First-principles data

Formula	Space group	Functional	net magnetization [μB per atom]
ReBe<sub>3</sub>	Pm-3m, No. 221	DFT-r2SCAN	0.00